{"compound": "Fe₂GaRh₂", "space_group": "R3̄m", "method": "r2SCAN meta-GGA", "calculated electronic band gap [eV]": 0.00}
{"compound": "S₂Sb", "space_group": "C2/m", "method": "HSE06 hybrid DFT", "calculated electronic band gap [eV]": 1.72}